GGA-PBEsol gives Mg2Sc2Ni [I4/mmm] a bulk modulus of 60 GPa.

GGA-PBEsol predicts that CoSrO6Br [P312, no. 149] has a bulk modulus of 111 GPa.

GGA-PBEsol gives ordered Sn0.25Ge0.75S2 [P1, no. 1] a bulk modulus of 19 GPa.

MACE-MPA-0 (machine-learned potential) predicts that PdIrSr2N2 [Pmmm, no. 47] has a bulk modulus of 76 GPa.

PET-OMat-S (machine-learned potential) gives Sn3Au2Sc3 [P-62m, no. 189] a bulk modulus of 82 GPa.

PET-MAD-S 1.6+D3(BJ) (machine-learned potential) predicts that Ba4AsSe2F [P2/m, no. 10] has a bulk modulus of 35 GPa.

HSE predicts that AlGa2BN4 [P3m1, no. 156] has a bulk modulus of 225 GPa.

GGA-PBEsol predicts that Al4BAs3Sb2 [R3m] has a bulk modulus of 66 GPa.

PET-OMAD-S (machine-learned potential) predicts that NbTaK2O6 [R3m, no. 160] has a bulk modulus of 140 GPa.

HSE gives Zn3Pd2 [P-3m1, no. 164] a bulk modulus of 105 GPa.

Stillinger-Weber (force field) gives Zn2Cd2Se3Te [C2, no. 5] a bulk modulus of 60 GPa.

MACE-MPA-0 (machine-learned potential) predicts that InGaSrS4 [P4/nbm, no. 125] has a bulk modulus of 33 GPa.

r2SCAN+D3(BJ) gives ScFClI [R3m, no. 160] a bulk modulus of 34 GPa.

SevenNet-l3i5 (machine-learned potential) gives Pd2LaGeSi [I4mm, no. 107] a bulk modulus of 113 GPa.

HSE predicts that PtPd2Au [P4/mmm] has a bulk modulus of 190 GPa.

MACE-MPA-0 (machine-learned potential) predicts that Sn3Ba4GeO12 [P1, no. 1] has a bulk modulus of 51 GPa.